r2SCAN run on amorphous InGaZnO4, O atom (bonded to 2 Ga and 1 Zn; 3.03 Å from the defect) at an O vacancy holding one H (charge +1; as H on metal; the missing O was bonded to 1 Ga and 3 Zn; nearest metals Zn at 1.8 Å, Zn at 1.9 Å, Zn at 2.6 Å, Ga at 3.0 Å and In at 3.4 Å) (remark: such values missed their lab check; a learned potential made the glass; the sign means little, as η is near 1) finished: ¹⁷O quadrupole coupling C_Q (eQV_zz/h) = 4.47 MHz, asymmetry parameter η of the electric field gradient tensor = 0.97
LAK on r2SCAN geometries run on amorphous In-Ga-Zn-O (In:Ga:Zn = 1:3:2), O atom (of a hydroxyl; neighbours Ga at 1.94 Å (which has 5 O), Zn at 2.00 Å (4 O); H at 0.969 Å; 0.97 Å from the defect) at interstitial H (charge -1; as a hydroxyl; nearest metals Ga at 2.4 Å, Zn at 2.5 Å, In at 3.1 Å, Ga at 3.4 Å and Zn at 3.7 Å) (remark: such values missed their lab check; a learned potential made the glass; it may ionize in a larger cell; metals trap two of the electrons, and in HSE06 such forms are almost never as stable as charge +1; the sign means little, as η is near 1) finished: ¹⁷O quadrupole coupling C_Q (eQV_zz/h) = -7.31 MHz, asymmetry parameter η of the electric field gradient tensor = 0.90